Calculated properties

Ag1 As3 K2 Se6 (#14), tin-on-arsenic substitution (Sn_As), on the 4e position, fractional coordinates 0.39, 0.17, 0.51
functional: r²SCAN+rVV10 with HSE06 band edges
number of unpaired spins in charge state +1: 0.00
number of unpaired spins in charge state 0: 1
number of unpaired spins in charge state -1: 0.00

alpha-quartz silicon(IV) oxide (#154), copper–magnesium complex (Cu_i–Mg_Si)
functional: HSE06
remark: Mg_Si–Cu_i can rearrange into a lower defect; another spin is within 0.1 eV
magnetic moment (q = +2): 3 Bohr magnetons

Ba3Ru2O9 (R-3c), (10-11) surface, ending in O (out of BaO2) over BaO (out of BaO2) and O
functional: r2SCAN
surface energy γ: 0.66 J/m²

Ag2 Ca1 F12 (#115)
functional: HSE06
calculated electronic band gap of a single layer: 3.22 eV

HoPtIn (P-62m), (10-10) surface, ending in Ho over Pt
functional: r2SCAN
direction-averaged surface stress (tensile positive): 1.1 N/m

Ta1 W7 (#123), isolated La impurity
functional: r2SCAN
remark: it replaces Ta; with a chemical potential of -0.45 eV for the replaced atom
enthalpy of solution from the pure element: 4.31 eV

ordered Sn0.5Ge0.5O2 (#109), nitrogen-on-oxygen substitution (N_O), Wyckoff site 8b, x = 0, y = 0.19, z = 0.73, growth conditions minimizing the defect formation energy
functional: r²SCAN with HSE06 band edges
defect formation enthalpy with the Fermi energy at midgap: 2.54 eV

Ba1 Mg2 P2 (#164), chromium-on-magnesium substitution (Cr_Mg), at the chemical potential limit most favorable to the defect
functional: r²SCAN+rVV10 with HSE06 band edges
defect formation enthalpy with the Fermi energy at midgap: 0.98 eV

4H-metallic silver (#194), isolated Si impurity
functional: r2SCAN
remark: it replaces Ag
enthalpy of solution from the pure element: 0.78 eV
enthalpy of dissolution per solute atom at saturation: 0.78 eV
ΔV: -2.9 Å³ per solute atom

(1 1 0) Se4 Sn3 Sr1 surface (#65), top layer half a plane of Sn, then 2 Se
functional: r²SCAN+rVV10
direction-averaged surface stress (tensile positive): 0.1 N/m

Co3 W1 (#187), isolated Cu impurity
functional: r2SCAN
remark: it replaces W; Another defect let the crystal relax to a form that is 4 meV per atom lower, so the crystal may be unstable, though in a metal so small a gain may come from the sampling of k-points
enthalpy of dissolution per solute atom at saturation: -1.12 eV
ΔV: -5.0 Å³ per solute atom

Ruddlesden–Popper Sr4Ti3O10
functional: r2SCAN
formation enthalpy: -3.41 eV/atom